ωB97M-V//r2SCAN+rVV10 gives TaCl$_5$ adsorbed on the clean AlN(10$\bar{1}$0) surface (non-dissociative adsorption, θ = 1.08 nm⁻²) (remark: not checked against measurements; partly dissociated, with a bond stretched by over 18%; at best metastable, as a reacted form is lower in r2SCAN+rVV10) an adsorption energy (negative if bound) of -5.80 eV. scalar-relativistic MP2 gives a two-atom system of uncharged La and Re in free space (spin-polarized (unrestricted), lowest state found) (remark: unlike r2SCAN's) a net number of unpaired spins (0.8 Å apart) of 2, a net number of unpaired spins (1.8 Å apart) of 0.00 and a net number of unpaired spins (2 Å apart) of 0.00. RPBE on r2SCAN geometries gives B on Ru's site in amorphous Ru70Ta30 (mean over sites) (remark: not checked against measurements; a learned potential made the glass; sites were chosen for an easy hop of the host's atom) a barrier to hop into a neighbouring Ru vacancy of 0.59 eV. r2SCAN gives an O atom (bonded to 1 In, 1 Ga and 1 Zn; 2.63 Å from the defect) at an O vacancy with one H 2.6 Å away (charge -1; as H on metal; the missing O was bonded to 3 In; the metals nearest to the vacant site are In at 1.5 Å, In at 2.0 Å, In at 2.3 Å, Ga at 3.1 Å and Zn at 3.2 Å) in non-crystalline In–Ga–Zn oxide with [In]:[Ga]:[Zn] = 2:3:1 (remark: such values missed their lab check; a learned potential made the glass; metals trap two of the electrons, and in HSE06 such forms are almost never as stable as charge +1) a quadrupole coupling C_Q of ¹⁷O of 5.57 MHz and a field-gradient asymmetry η of 0.48. ωB97M-V//ωB97X-D3(BJ) gives the gas-phase dissociation TiH(vinyl)3⁺ (rearranged) → Ti(vinyl)3⁺ + H (remark: not checked against measurements) a dissociation energy at 0 K of 3.02 eV. PBE0-D3(BJ)//ωB97X-D3(BJ) gives the gas-phase abstraction NbI5 + SiCl3 → NbI4 + SiCl3I (remark: the same calculation in ωB97M-V missed its lab check on transition metals' reaction enthalpies) a reaction enthalpy at 298 K of -167.4 kJ/mol. PBEsol gives an isolated copper adatom on the (111) surface of gold subjected to 1.5% tensile biaxial strain (remark: the same calculation in r2SCAN+rVV10 missed its lab check on metal adatoms) an adsorption energy from the free atom (negative if bound) of -3.093 eV. PBEsol predicts that the band of the bend of SiH bonded to two Si and Sn (the lower in wavenumber of 2 such; one mode per cell) at the reacting site before the step H* + H* → H2(g) (at neighbouring atoms of two dimers in one row (Si-H and Sn-H)) on hydrogen-covered 2×1 silicon (001) surface (simulation cell of 2.4 nm²) has a harmonic wavenumber of 547 cm-1. RPBE ΔSCF on r2SCAN+rVV10 geometries predicts that a C atom (in C6H7; bonded to H and 2 C, and to Si of the surface) of reacted Pt(MeCp)Me3 (split into C2H6Pt (on Ni and Si), C6H7 (on Ni and Si) and CH3 (on Si)) on clean (010) face of orthorhombic NiSi (Pnma, shortest axis b) (surface concentration Γ = 0.89 nm⁻²) (remark: not checked against measurements; the thin slab distorts; the surface is metastable, as it has a lower form; other products may be lower) has a core-level C 1s binding-energy shift (relative to C bonded to H, 2 C and Pt in gaseous Pt(MeCp)Me3, a mean over 2 such atoms, after adding the adsorbate-free surface's work function) of -1.37 eV. r2SCAN on HSE06 geometries gives Hf on Al's site next to interstitial H in θ-Al2O3 [C2/m] (charge +1, spin 1/2, on the Al site with 6 O at a mean 1.93 Å, about Cs symmetry, nucleus: O with 3 Al at 1.77 to 1.88 Å, 2.88 Å from the atom with the most spin) (remark: this charge is never the stable one; in a test radical the isotropic part was over 25% off the all-electron value) an isotropic ¹⁷O hyperfine coupling a of -55.9 MHz and an axial ¹⁷O hyperfine coupling b (A∥ = a + 2b) of -6.36 MHz. RPBE on r2SCAN geometries gives the point defect In$_{C}$ in Ti$_2$CN [No. 141] (atomically ordered alloy) (remark: not checked against measurements) a solution energy (against bulk In and diamond) of 8.32 eV. harmonic transition-state theory on r2SCAN+rVV10//rev-vdW-DF2 gives the reaction Ru(cymene)(chd)* → Ru(chd)* + cymene* on Ru(0001) precovered with 5.0 H per nm² (1.59 nm² cell, chd: 1,3-cyclohexadiene, cymene: p-cymene) (remark: the same calculation in rev-vdW-DF2 missed its lab check on clean surfaces' barriers; the search may have missed a lower arrangement of the layer; DFT didn't follow the whole path; may be too fast, as any rise to the separated fragments isn't counted) a log10 of the forward rate constant in s⁻¹ (200 °C) of 2.0, a log10 of the forward rate constant in s⁻¹ (300 °C) of 3.9 and a log10 of the forward rate constant in s⁻¹ (400 °C) of 5.3. PBEsol ΔSCF on r2SCAN geometries gives an N atom (bonded to 1 H at 1.04 Å and 3 Ti at 2.14 to 2.16 Å; bonded to the added H; 4.2 Å into the electrode from the electrode's other outer plane) at interstitial H (3.6 Å into the electrode from the electrode's outer plane) in a stack of a-Al$_2$O$_3$ between two TiN(001) contacts (remark: atoms' shifts narrowly missed their lab check; one small model of the interface; the stack has a lower, rebuilt form) a core-level N 1s binding-energy shift (relative to the same atom without the defect) of 0.73 eV, an initial-state part of the N 1s shift (relative to the same atom without the defect) of 0.44 eV and a final-state (screening) part of the N 1s shift (relative to the same atom without the defect) of 0.29 eV. r2SCAN gives a missing O atom with H added near the Al$_2$O$_3$/4H-SiC(0001) interface (depth 0.8 Å from interface 1 into amorphous Al$_2$O$_3$, 4H-SiC Si face (0001)) (remark: one site in one model; a metastable level in HSE06; the glass itself may hold the carrier; includes a wider rearrangement of the stack; the same calculation in HSE06 missed its lab check) a transition level above valence band of 4H-SiC (0/-1) of 2.02 eV. r2SCAN on r2SCAN+rVV10 geometries predicts that an F atom (bonded to Si; one of 2 alike) of intact adsorbed SiF2 on bare (111)-oriented copper surface (surface concentration Γ = 1.14 nm⁻²) has a Bader charge of F (ground state) of -0.85 e, a Bader charge of F (with the core hole, counting its charge) of -0.08 e and an adsorbate's gain of Bader electrons with the core hole (which overstates the charge transfer) of 0.79. RPBE//rev-vdW-DF2 gives Ir(MeCp)(cod) adsorbed on Ir(211) precovered with 5.5 H per nm² (1.82 nm² cell, cod: 1,5-cyclooctadiene) (remark: the same calculation in rev-vdW-DF2 missed its lab check on clean surfaces; an adsorbate's ring lies on the surface, and has nearly left its metal) an adsorption energy (negative if bound) of 0.15 eV. CCSD(T)//ωB97X-D3(BJ) gives the splitting of a free AuCl(PF$_3$) molecule into neutral Au(PF$_3$) and Cl fragments (remark: not checked against measurements) a bond dissociation energy at 0 K of 4.50 eV. HSE06 predicts that Ge$_{i}$ migration in zircon (ZrSiO$_4$) (path: the lowest for long-range travel along one line, charge +4) (remark: depends on the cell's size; a rival form or path lies close; not checked against measurements) has a migration volume (positive if pressure raises the barrier) of -2.9 Å³, a slope of the migration barrier with tensile biaxial strain in the (001) plane of 1 meV/%, a slope of the migration barrier with tensile strain under uniaxial stress along [100] (minimum over orientations) of -79 meV/% and a slope of the migration barrier with tensile strain under uniaxial stress along [100] (maximum over orientations) of 80 meV/%. ωB97X-D3(BJ) gives the gas-phase ligand exchange SiH(N(CH3)2)3 + Al(CH3)3 → SiH(CH3)(N(CH3)2)2 + Al(N(CH3)2)(CH3)2 a reaction entropy at 298 K and 1 bar of 7.6 J/(mol K) and a zero-point contribution to the reaction enthalpy of 4.4 kJ/mol. TASK gives an O vacancy with added H and F near the interface of amorphous HfO2 on amorphous InGaZnO4 (5.7 Å into the amorphous HfO2 from interface 1) (remark: one site in one model; one charge is only metastable; the same calculation in HSE06 missed its lab check) a transition level above valence band of amorphous InGaZnO4 (+2/0) of 3.07 eV. HSE06 predicts that the point defect Pt$_{i}$ in α-quartz GeO$_2$ (in the most stable geometry along its diffusion pathway) (remark: a rival form or path lies close; not checked against measurements) has a lowest principal value of the elastic dipole (positive if it expands the crystal) (charge 0) of 2.4 eV, a middle principal value of the elastic dipole (positive if it expands the crystal) (charge 0) of 4.8 eV and a highest principal value of the elastic dipole (positive if it expands the crystal) (charge 0) of 10.5 eV. HSE06 gives an O vacancy near the Si(110)/nitrided SiO$_2$ interface (interface 1, depth 3.4 Å into a-SiO$_2$, 2 silicon neighbors) (remark: one site in one model; one charge is only metastable; this method missed its lab check; includes rebonding) a mass-weighted displacement ΔQ between the charge states (+1/0) of 14.5 amu^½ Å. HSE06 on r2SCAN geometries predicts that an O atom (bonded to 1 In and 3 Zn; 3.93 Å from the defect) at an O vacancy holding one H (charge -1; as H on metal; the missing O was bonded to 2 In and 2 Zn; nearest metals Zn at 1.8 Å, Zn at 2.0 Å, In at 2.3 Å, In at 2.7 Å and Zn at 3.4 Å) in amorphous indium-zinc oxide (1:5 In:Zn) (remark: such values missed their lab check; a learned potential made the glass; it may ionize in a larger cell; metals trap two of the electrons, and in HSE06 such forms are almost never as stable as charge +1) has a quadrupole coupling C_Q of ¹⁷O of 1.42 MHz. HSE06-D3(BJ)//r2SCAN+rVV10 gives the etch step (*O)3Si(OSi(CH3)3) + H2O(g) → (*O)2Si(OH)(OSi(CH3)3) + *OH (H2O breaking the Si-O back bond) on trimethylsilylated amorphous SiO$_2$ (2.1 OSi(CH3)3 nm⁻², 2.1 OH nm⁻²) (initial d(Si-O) = 1.59, 1.61, 1.65, 1.65 Å at the reacting Si, 1.65 Å bond broken, cell area 1.45 nm²) (remark: not checked against measurements; one patch of a glass that a learned potential made; one site of one small amorphous model) an adsorption energy before reaction (negative if bound) of -0.33 eV, a reaction energy (from the separated reactants to the product) of -1.03 eV and a reaction energy (from the separated reactants to the product, at the best site found) of -1.35 eV.